Computed values

| Crystal | Space group | Case | Theory | Remark | Result |
|---|---|---|---|---|---|
| gas-phase ligand exchange between WHBr4 and AlH3 to form WH2Br3 and AlH2Br | - | - | ωB97M-V//ωB97X-D3(BJ) | not checked against measurements; strong spin-orbit coupling is left out | reaction enthalpy at 298 K -86.5 kJ/mol; Gibbs energy of reaction at 100 °C and 1 bar -98.7 kJ/mol; Gibbs energy of reaction at 200 °C and 1 bar -102.5 kJ/mol; Gibbs energy of reaction at 300 °C and 1 bar -106.4 kJ/mol; Gibbs energy of reaction at 400 °C and 1 bar -110.4 kJ/mol |
| zinc-blende GaAs | - | Sn_Ga–Va_As pair, charge +1, spin 1/2, about Cs symmetry, nucleus: Ga with 4 As at 2.45 to 2.46 Å, 7.85 Å from the atom with the most spin | HSE06 | this charge is never the stable one; the isotropic part lacks core polarization | isotropic ⁶⁹Ga hyperfine coupling a 95.0 MHz; axial ⁶⁹Ga hyperfine coupling b (A∥ = a + 2b) 5.87 MHz |
| cubic NiSi2 | Fm-3m, no. 225 | Cl randomly substituted for Si, 2.9 defects per 100 lattice sites, i.e. 4% of the Si sublattice, static lattice, directionally averaged | LDA + Kubo-Greenwood on PBEsol geometries | many defects may have changed form on relaxing | residual resistivity 59.8 μΩ cm; residual resistivity per defect concentration 21 μΩ cm per % of sites |
| O-covered W(110) (0.50 ML, threefold sites, 2×1) | - | surface W atom (bonded to O and 10 W, and to Cl of the adsorbate; 1.1 Å below the adsorbate-free surface's top heavy atom; one of 2 alike) beside the adsorbed product of the step MoO2Cl2 → MoO2Cl* + Cl*, adsorbate coverage of 0.88 per nm² | PBEsol ΔSCF on r2SCAN+rVV10 geometries | its lab check passed, but had no case like this; the product may have lower forms | core-level W 4f7/2 binding energy (from the Fermi level, calibrated to one measured line) 31.58 eV; core-level W 4f7/2 binding-energy shift (relative to the substrate's own line) 0.19 eV |